Simulation summary

Q: What does LDA give for Cs₂SnBr₃ClI₂ (space group Fmm2, No. 42)?
A: The enthalpy of mixing ΔH_mix from the I4/mmm end members Cs₂SnBr₄I₂ and Cs₂SnCl₄I₂ is 3.253 meV atom⁻¹.

Task: estimate the r²SCAN+D3(BJ)-ATM+SOC result for Cs₂SnBrCl₃I₂ (space group Fmm2, No. 42).
Answer: enthalpy of mixing ΔH_mix from the I4/mmm end members Cs₂SnBr₄I₂ and Cs₂SnCl₄I₂ 2.652 meV atom⁻¹